Computed values

Task: estimate the CCSD(T)//ωB97X-D3(BJ) result for the gas-phase ion-pair formation e⁻ + Cu(CO) → Cu⁻ + CO⁺ + e⁻ (remark: not checked against measurements).
Answer: thermochemical threshold energy at 0 K 13.19 eV

Q: What does B2GP-PLYP-D3(BJ)//ωB97X-D3(BJ) give for dissociative electron attachment to gas-phase P$_{2}$H$_{4}$ yielding H⁻ and PH$_{2}$PH (parent molecule: diphosphane) (remark: not checked against measurements)?
A: The thermochemical threshold energy at 0 K is 2.72 eV.

Task: estimate the B2GP-PLYP-D3(BJ)//ωB97X-D3(BJ) result for the gas-phase dissociative ionization e⁻ + ZnCpEt → ZnEt⁺ + Cp + 2 e⁻ (remark: not checked against measurements).
Answer: thermochemical threshold energy at 0 K 9.99 eV

Q: What does CCSD(T)//ωB97X-D3(BJ) give for the gas-phase DI channel e⁻ + IrOF → 2e⁻ + IrO⁺ + F (remark: not checked against measurements; some of this molecule's thresholds have a large triples correction)?
A: The thermochemical threshold energy at 0 K is 14.78 eV.